r²SCAN gives Ba4PdCu3 (space group Pmm2) a states at the Fermi level per eV per atom of its element (Ba 5d) of 0.94, a states at the Fermi level per eV per atom of its element (Pd 4d) of 0.14 and a states at the Fermi level per eV per atom of its element (Cu 3d) of 0.065.